{"formula": "CCuMn₂", "sg": "R3̄m", "case": "constrained to the Mn₂ZnC lattice", "xc": "DFT-PBEsol", "electronic DOS in a window of about ±0.2 eV centered on the Fermi energy [states/eV per atom]": 0.668, "avg. Fermi velocity v_F [10⁵ m/s]": 2.833, "spin polarisation near the Fermi level [%]": -8.64, "maximum spin magnetic moment on a single atom [μB]": 2.247}